Calculated properties

Formula & Symmetry & System & Method & Energy increase ΔE relative to the unsheared crystal at 1.4% shear strain [meV atom⁻¹] & Energy increase ΔE relative to the unsheared crystal at 3.5% shear strain [meV atom⁻¹] & Energy increase ΔE relative to the unsheared crystal at 7% shear strain [meV atom⁻¹] & Energy increase ΔE relative to the unsheared crystal at 10.5% shear strain [meV atom⁻¹] & Energy increase ΔE relative to the unsheared crystal at 14% shear strain [meV atom⁻¹] & Energy increase ΔE relative to the unsheared crystal at 17.5% shear strain [meV atom⁻¹] \\
\hline
CoSi2 & Fm-3m & fluorite-type structure, in shear on (111) along [11-2], other stresses relaxed & r²SCAN & 0.5 & 3.1 & 13.2 & 31.3 & 57.9 & 93.3 \\